With r2SCAN linear response, we obtain for potassium nickel oxide (KNiO2) [P3121] a magnon velocity v_m calculated by the linear-response method of 95.1 km/s. Calculations on RbMn2AsS [I4mm] (transition: Néel) with r2SCAN linear response yield a magnon velocity v_m calculated by the linear-response method of 41.0 km/s. Calculations on barium calcium cobalt nitride (BaCaCoN2) [C2/m] with r2SCAN linear response yield a magnon velocity v_m calculated by the linear-response method of 30.0 km/s. With r2SCAN linear response, we obtain for TlBaLaCuO5 [P4mm] a magnon velocity v_m calculated by the linear-response method of 166.4 km/s. With r2SCAN linear response, we obtain for cesium iron oxide (CsFeO2) [I-42d] a magnon velocity v_m calculated by the linear-response method of 59.6 km/s. Calculations on CoCl2 [P42/nmc] (transition: Néel) with r2SCAN linear response yield a magnon velocity v_m calculated by the linear-response method of 9.3 km/s.